First-principles data

HSE12s gives Ba2FePbO6 (space group Fm-3m) (at 3 GPa) (remark: not the ground state) a largest atomic spin magnetic moment of 3.904 μB.